Calculated properties

Compound & Space group & Method & Remark & Formation enthalpy [eV per atom] \\
\hline
HfFeAuSi$_{2}$ & I-4m2 & DFT-PBEsol & - & -0.42 \\
LaAlWO$_{6}$ & P312 & DFT-r2SCAN & - & -3.11 \\
Sb$_{5}$Ga$_{3}$N$_{4}$As$_{4}$ & R3m & DFT-PBEsol & - & 0.29 \\
CoNi$_{4}$Ag$_{3}$ & Cmmm & DFT-HSE06 & doubtful & 0.09 \\